DFT results

formula, system, functional, remark, bond dissociation energy at 0 K [eV]
the gas-phase dissociation Mg(SiH3)Cl → MgCl + SiH3, -, ωB97M-V//ωB97X-D3(BJ), not checked against measurements, 2.62
gas-phase dissociation Te(OH)(OMe) → Te(OMe) + OH, -, B2GP-PLYP-D3(BJ)//ωB97X-D3(BJ), not checked against measurements, 2.81
gas-phase dissociation RuCp(SiH3)(CO)2 → RuCp(CO)2 + SiH3, -, B2GP-PLYP-D3(BJ)//ωB97X-D3(BJ), not checked against measurements, 3.35
gas-phase dissociation Y(OMe)3 → Y(OMe)2 + OCH3, -, r2SCAN-D4//ωB97X-D3(BJ), not checked against measurements, 4.49
unimolecular gas-phase decomposition of YCl3(CO) to YCl3 + CO, -, r2SCAN-D4//ωB97X-D3(BJ), not checked against measurements, 0.64
gas-phase dissociation CH3CF2 → CH2=CF2 + H, "parent molecule: 1,1-difluoroethyl radical", r2SCAN-D4//ωB97X-D3(BJ), not checked against measurements, 1.85
splitting of a free MoF6 molecule into neutral MoF5 and F fragments, -, PBE0-D3(BJ)//ωB97X-D3(BJ), not checked against measurements, 3.60
the gas-phase dissociation SO2F2 → SOF2 + O, -, ωB97M-V//ωB97X-D3(BJ), not checked against measurements, 4.09